First-principles data

amorphous Ga-Zn mixed oxide with a molar Ga-to-Zn ratio of 1:2, O atom (neighbours Ga at 1.85 Å (which has 4 O), Ga at 1.92 Å (4 O), Zn at 1.96 Å (4 O); 2.76 Å from the defect) at an O vacancy (charge 0; the missing O was bonded to 2 Ga and 1 Zn; nearest metals Zn at 1.5 Å, Ga at 1.9 Å, Ga at 2.4 Å, Zn at 3.2 Å and Zn at 3.4 Å) / LAK with a full core hole on r²SCAN geometries (remark: such values missed their lab check; a learned potential made the glass) / shift of the onset of the O K-edge absorption (relative to the same atom without the defect) -0.20 eV / shift of the centroid of the O K-edge absorption (relative to the same atom without the defect) -0.19 eV
amorphous InGaZnO_x (In/Ga/Zn molar ratio 2/3/1), O atom (neighbours Ga at 1.79 Å (which has 4 O), In at 2.09 Å (6 O); 3.47 Å from the defect) at an O vacancy (charge +2; the missing O was bonded to 1 In, 1 Ga and 1 Zn; nearest metals In at 2.8 Å, Zn at 2.9 Å, Ga at 3.1 Å, In at 3.3 Å and Ga at 3.5 Å) / r²SCAN with half a core hole (remark: such values missed their lab check; a learned potential made the glass; includes a lasting rearrangement of the glass) / shift of the onset of the O K-edge absorption (relative to the same atom without the defect) 0.07 eV / shift of the centroid of the O K-edge absorption (relative to the same atom without the defect) 0.18 eV
amorphous In-Ga-Zn oxide (In:Ga:Zn = 2:1:2), O atom (of a hydroxyl; neighbours Zn at 1.94 Å (which has 4 O), In at 2.06 Å (5 O); H at 0.987 Å; 0.99 Å from the defect) at interstitial H (charge +1; as a hydroxyl; nearest metals Zn at 2.5 Å, In at 2.7 Å, Zn at 2.7 Å, In at 2.8 Å and In at 3.5 Å) / r²SCAN with a full core hole (remark: such values missed their lab check; a learned potential made the glass; includes a lasting rearrangement of the glass) / shift of the onset of the O K-edge absorption (relative to the same atom without the defect) 2.03 eV / shift of the centroid of the O K-edge absorption (relative to the same atom without the defect) 1.09 eV
amorphous In-Zn oxide (In:Zn = 1:3), O atom (neighbours Zn at 1.94 Å (which has 4 O), Zn at 1.99 Å (4 O), Zn at 2.06 Å (4 O), Zn at 2.07 Å (4 O); 3.94 Å from the defect) at an O vacancy (charge 0; the missing O was bonded to 4 Zn; nearest metals Zn at 1.2 Å, Zn at 1.5 Å, Zn at 2.6 Å, Zn at 3.0 Å and Zn at 3.0 Å) / r²SCAN with half a core hole (remark: such values missed their lab check; a learned potential made the glass; it may ionize in a larger cell; includes a lasting rearrangement of the glass) / shift of the onset of the O K-edge absorption (relative to the same atom without the defect) -0.18 eV / shift of the centroid of the O K-edge absorption (relative to the same atom without the defect) -0.25 eV
amorphous Ga-Zn mixed oxide with a molar Ga-to-Zn ratio of 2:1, O atom (neighbours Ga at 1.80 Å (which has 4 O), Ga at 1.85 Å (4 O), Zn at 2.00 Å (4 O); 3.36 Å from the defect) at an O vacancy (charge +2; the missing O was bonded to 2 Ga and 1 Zn; nearest metals Zn at 2.6 Å, Ga at 2.9 Å, Ga at 3.0 Å, Ga at 3.1 Å and Ga at 3.2 Å) / LAK with a full core hole on r²SCAN geometries (remark: such values missed their lab check; a learned potential made the glass) / shift of the onset of the O K-edge absorption (relative to the same atom without the defect) -0.01 eV / shift of the centroid of the O K-edge absorption (relative to the same atom without the defect) -0.06 eV
low-density amorphous InGaZnO4 (5.24 g/cm³), O atom (of a hydroxyl; neighbours In at 2.13 Å (which has 5 O), In at 2.19 Å (6 O); H at 0.987 Å; 0.99 Å from the defect) at interstitial H (charge +1; as a hydroxyl; nearest metals In at 2.6 Å, In at 2.6 Å, In at 2.9 Å, Ga at 3.1 Å and In at 3.1 Å) / r²SCAN with a full core hole (remark: such values missed their lab check; a learned potential made the glass) / shift of the onset of the O K-edge absorption (relative to the same atom without the defect) 1.72 eV / shift of the centroid of the O K-edge absorption (relative to the same atom without the defect) 0.91 eV
amorphous Ga-Zn mixed oxide with a molar Ga-to-Zn ratio of 1:5, hydroxyl's O at interstitial H (charge +1) / LAK with a full core hole on r²SCAN geometries (remark: such values missed their lab check; a learned potential made the glass; some sites include a lasting rearrangement of the glass) / shift of the onset of the O K-edge absorption (relative to the same atom without the defect, mean over 28 sites) 1.74 eV / shift of the onset of the O K-edge absorption (relative to the same atom without the defect, lowest of 28 sites) 0.79 eV / shift of the onset of the O K-edge absorption (relative to the same atom without the defect, highest of 28 sites) 2.23 eV / scatter (1σ) of the shift of the onset of the O K-edge absorption (over 28 sites) 0.33 eV / shift of the onset of the O K-edge absorption (relative to the same atom without the defect, mean over the 5 sites where it's bonded to 1 Ga and 2 Zn) 1.51 eV / shift of the onset of the O K-edge absorption (relative to the same atom without the defect, mean over the 19 sites where it's bonded to 3 Zn) 1.77 eV